- CsRbSb2S4 (C2), (100) surface, 7.9 Å film: DFT-HSE06 conduction band minimum below the vacuum level 1.66 eV